Simulation summary

compound	space group	case	method	result
rhombohedral La3Ru2	R-3c, No. 167	zirconium substituting for lanthanum, site fraction 1/18	DFT-r2SCAN	a-axis lattice constant 7.217 Å; unit-cell parameter c 18.66 Å; doped-site bond distance d_avg, averaged over the 4 nearest neighbours 2.651 Å; relative variation of the volume per atom -1.757 %
rhombohedral Zr2TiVC4	R3m, No. 160	tungsten substituting for vanadium, site fraction 1/4	MGGAC	DOS near EF (about ±0.4 eV) 0.250 states/eV per atom